germanium (Ge), molybdenum at a substitutional site (Mo$_\text{Ge}$), in its lowest form at each charge by HSE06 (remark: the spin is unsure; a charge isn't stable at this strain) -> thermodynamic transition level ε(0/-1) relative to the valence band maximum at a hydrostatic volumetric strain of +1.5% 0.722 eV, ε(0/-1) − E$_{VBM}$ at +2% (001) biaxial strain, lowest-energy orientation 0.523 eV, thermodynamic transition level (0/-1) relative to the valence band maximum, uniaxial stress along [110] giving -1% strain, energetically preferred orientation 0.640 eV, thermodynamic transition level (0/-1) relative to the valence band maximum, uniaxial stress along [110] giving +1% strain, energetically preferred orientation 0.672 eV
gallium(III) arsenide (GaAs), complex of arsenic on the gallium site and arsenic-site tellurium (As$_\text{Ga}$–Te$_\text{As}$), in its lowest form at each charge by HSE06 (remark: a charge isn't stable at this strain) -> thermodynamic transition level ε(+1/0) relative to the valence band maximum at a hydrostatic volumetric strain of +1.5% 1.290 eV, ε(+1/0) − E$_{VBM}$ at +2% (001) biaxial strain, lowest-energy orientation 1.115 eV, thermodynamic transition level (+1/0) relative to the valence band maximum, uniaxial stress along [110] giving +1% strain, energetically preferred orientation 1.279 eV